Computed values

GGA-PBEsol gives substitutional La_Ta in the a-Al2O3-based stack between TaN(001) electrodes, O excess 4.8 nm⁻² (d = 0.8 Å from the electrode's outermost plane, interface 1, 5 N + 1 O coordination, 8.0×10¹³ cm^-2) (remark: one site in one model; includes a wider rearrangement of the stack; only its sign was checked against measurements) a shift of the electron barrier (positive if the effective work function rises) of -0.10 eV.
DFT-LDA gives perovskite SrTiO3 with 4 Ca for Sr in 8 formula units (one quasi-random cell, (110) film at +2% biaxial strain, space group P1) (remark: not checked against measurements; for one orientation of the dopants) a mean in-plane stress (positive if tensile) of 6.9 GPa.
B2GP-PLYP-D3(BJ)//ωB97X-D3(BJ) gives the gas-phase dissociation AlH3(NEtMe2) → AlH3 + NEtMe2 (remark: not checked against measurements) a bond dissociation energy at 0 K of 1.35 eV.
r²SCAN+rVV10 gives RuCp2 adsorbed on fluorinated β-Ga2O3(010), with 2.9 terminal F and 8.7 bridging F per nm² (coverage 0.73 per nm², intact) (remark: the surface is metastable, as it has a lower form; a bond of the surface opens) a shortest bond from adsorbate Ru to surface Ga of 2.63 Å, a largest change in Ru-C bond length on adsorption of 0.059 Å and a largest change in C-C bond length on adsorption of -0.012 Å.
ωB97X-D3(BJ) gives gaseous MgS (name: magnesium monosulfide) a Mg-S distance of 2.119 Å.
LC-ωPBE-D3(BJ)/SMD//B3LYP-D4 predicts that the cleavage of the Ge–Ge bond in the Ge cluster model GeF3-GeH3 by aqueous OH⁻ (associative attack at 1 molar etchant, with 3 more water molecules included explicitly) (remark: this method missed its lab check; the change with temperature is unreliable; ωB97M-V's barriers for Ge and SiGe are far above those from measured etch rates) has a log10 of the Eyring rate per bond in s⁻¹ (80 °C, 1 mol/L of etchant) of -9.1.
HSE06 hybrid DFT gives an interstitial Mg atom (Mg_i) in cubic boron monoarsenide (charge state +2) (remark: from a small supercell, whose images affect the defect strongly) a distance from Mg to B (the 4 nearest B) of 2.16 Å, a stretching force constant between Mg and B (the 4 nearest B) of 6.7 eV/Å², a distance from Mg to As (the 6 nearest As) of 2.50 Å and a stretching force constant between Mg and As (the 6 nearest As) of 5.8 eV/Å².
RPBE//rev-vdW-DF2 gives the NH2 adsorbate on the Al/Rh-terminated RhAl(110) facet (remark: the same calculation in rev-vdW-DF2 missed its lab check) a formation energy (against NH3(g) and H2(g)) of -0.01 eV.